Calculated properties

Crystal, Symmetry, Case, Functional, Remark, Result
Sr2NbTiO6, P4/mmm, -, optB88-vdW, -, density of states N(E) averaged over approximately EF ± 0.2 eV 0.200 states/eV per atom
antiperovskite Mn3PdN, -, -, PBE, not the ground state, density of states N(E) averaged over approximately EF ± 0.2 eV 0.712 states/eV per atom; spin polarisation of the electronic states near the Fermi level 30.83 %; Hill-averaged shear modulus GH 70.93 GPa; modulus of elasticity (Hill average) 184.5 GPa; elastic stiffness c11 240.8 GPa; elastic stiffness c12 110.6 GPa
TiMo7, No. 10, -, PBEsol, -, density of states N(E) averaged over approximately EF ± 0.2 eV 0.537 states/eV per atom
ZnSnS2, No. 166, at the lattice parameters of ZnGeS2, PBEsol, doubtful, density of states N(E) averaged over approximately EF ± 0.2 eV 0.141 states/eV per atom